First-principles data

Calculations on Ga4AlP5 (I-4) with mTASK yield a hole mass (harmonic mean over directions) of 0.270 m_e.
Calculations on NaCaBi (F-43m) with MS2 yield a hole mass (harmonic mean over directions) of 1.436 m_e.
Calculations on Zn5CdTe5Se (Cm, #8) with GLLB-SC yield a hole mass (harmonic mean over directions) of 0.243 m_e.
Calculations on HgZn5Te6 (P3m1, #156) with r2SCAN+rVV10 yield a hole mass (harmonic mean over directions) of 0.263 m_e.
Calculations on CsRb2LuI6 (R3) with r2SCAN+D3(BJ) (remark: doubtful) yield a hole mass (harmonic mean over directions) of 5.523 m_e.
Calculations on KRbIn2As2O (Cm, #8) with GGA-PBEsol (remark: doubtful) yield a hole mass (harmonic mean over directions) of 0.297 m_e.
Calculations on SrGaAlTeSe3 (Aem2, #39) with r2SCAN+D3(BJ)-ATM+SOC yield a hole mass (harmonic mean over directions) of 0.758 m_e.
Calculations on YGa4N5 (I4/m, #87) with GGA-PBEsol yield a hole mass (harmonic mean over directions) of 0.422 m_e.
Calculations on MgZnO2 (R3m, #160) ((0001)-plane biaxial strain: +1%) with DFT-LDA (remark: doubtful) yield a hole mass (harmonic mean over directions) of 0.719 m_e.
With HSE06 hybrid DFT, we obtain for Tl2ZnSiTe4 (I-42m, #121) a hole mass (harmonic mean over directions) of 0.504 m_e.
With DFT-LDA, we obtain for In2AlGaB2N6 (P1, #1) a hole mass (harmonic mean over directions) of 1.579 m_e.
Calculations on AgGaSiSe4 (I-4, #82) with r2SCAN+SOC yield a hole mass (harmonic mean over directions) of 0.889 m_e.
With WC, we obtain for Ba2HFCl2 (P-4m2, #115) (remark: doubtful) a hole mass (harmonic mean over directions) of 3.426 m_e.
Calculations on SrLaNS (R3m, #160) with GGA-PBEsol yield a hole mass (harmonic mean over directions) of 1.088 m_e, a shear modulus (Hill average) of 41.70 GPa, a Young's modulus (Hill average) of 107.1 GPa, an elastic constant C11 of 135.2 GPa and an elastic constant C12 of 63.60 GPa.
With mBJ, we obtain for Cs2CaS2O8 (R-3m, #166) (remark: doubtful) a hole mass (harmonic mean over directions) of 9.181 m_e.
With optPBE-vdW, we obtain for lithium calcium borate (LiCaBO3) (P-1, #2) (remark: doubtful) a hole mass (harmonic mean over directions) of 3.551 m_e.
Calculations on Zn4S3Te (Cm, #8) with r2SCAN meta-GGA (remark: doubtful) yield a hole mass (harmonic mean over directions) of 0.375 m_e.
Calculations on RbLiTeI6 (P312, #149) with PBEsol+D3 (remark: doubtful: it relaxed to a cell whose proportions differ from the given one's by over 8%) yield a hole mass (harmonic mean over directions) of 3.107 m_e, a shear modulus (Hill average) of 2.97 GPa, a Young's modulus (Hill average) of 8.36 GPa, an elastic constant C11 of 24.64 GPa and an elastic constant C12 of 15.88 GPa.
Calculations on TiSiC2 (P6_3mc, #186) with GGA-PBEsol yield a hole mass (harmonic mean over directions) of 0.739 m_e, a shear modulus (Hill average) of 76.24 GPa, a Young's modulus (Hill average) of 201.3 GPa, an elastic constant C11 of 342.8 GPa and an elastic constant C12 of 124.2 GPa.
Calculations on SnWMoS6 (Cm, #8) with DFT-LDA (remark: doubtful: the gap is so narrow that the bands may be inverted) yield a hole mass (harmonic mean over directions) of 3.204 m_e.
Calculations on Li2HgSiS2Se2 (Fmm2, #42) with r2SCAN meta-GGA (remark: doubtful) yield a hole mass (harmonic mean over directions) of 1.027 m_e.
With revTPSS, we obtain for HfFeIrAl (F-43m, #216) a hole mass (harmonic mean over directions) of 0.218 m_e.
Calculations on CaCd3F4Cl4 (Pm, #6) with HSE06+D3(BJ) (remark: doubtful) yield a hole mass (harmonic mean over directions) of 2.121 m_e.
Calculations on MgCd2Zn2Te5 (R3m, #160) with GGA-PBEsol yield a hole mass (harmonic mean over directions) of 0.225 m_e, a shear modulus (Hill average) of 15.81 GPa, a Young's modulus (Hill average) of 42.20 GPa, an elastic constant C11 of 64.50 GPa and an elastic constant C12 of 32.67 GPa.
With r2SCAN meta-GGA, we obtain for YAuO2 (R-3m, #166) (remark: doubtful) a hole mass (harmonic mean over directions) of 0.583 m_e.
Calculations on KIrS2 (R3m, #160) with GGA-PBEsol yield a hole mass (harmonic mean over directions) of 0.958 m_e, a shear modulus (Hill average) of 40.04 GPa, a Young's modulus (Hill average) of 102.4 GPa, an elastic constant C11 of 169.5 GPa and an elastic constant C12 of 61.58 GPa.
With TM, we obtain for RbRhTe2 (R-3m, #166) (remark: doubtful) a hole mass (harmonic mean over directions) of 0.604 m_e.
Calculations on RbKAg2Se2 (P4mm, #99) with PBEsol+D3(BJ)-ATM (remark: doubtful) yield a hole mass (harmonic mean over directions) of 0.679 m_e.
Calculations on Be2SnSiP4 (I-4, #82) with GGA-PBEsol yield a hole mass (harmonic mean over directions) of 0.258 m_e, a shear modulus (Hill average) of 58.55 GPa, a Young's modulus (Hill average) of 143.4 GPa, an elastic constant C11 of 145.1 GPa and an elastic constant C12 of 58.24 GPa.
Calculations on HfSi2GeO8 (Cmmm) with r2SCAN+rVV10 yield a hole mass (harmonic mean over directions) of 1.589 m_e.
With GGA-PBEsol, we obtain for YAlO2S (P4mm, #99) (remark: doubtful) a hole mass (harmonic mean over directions) of 0.771 m_e.
Calculations on LaLiSTe (R-3m, #166) with r2SCAN meta-GGA yield a hole mass (harmonic mean over directions) of 0.812 m_e.